- nine-layer rhombohedral BaRuO3, As_Ru (site 2 of 2), site fraction 1/6: r²SCAN lattice constant a 5.732 Å, lattice constant c 21.65 Å, mean distance from the doped site to its 6 nearest neighbours 1.858 Å, change in volume per atom -0.240 %
- Ge11Si (space group C2), Sn_Si, site fraction 1/4: r²SCAN lattice constant a 5.670 Å, lattice constant b 17.04 Å, lattice constant c 5.675 Å, mean distance from the doped site to its 4 nearest neighbours 2.597 Å, change in volume per atom 1.293 %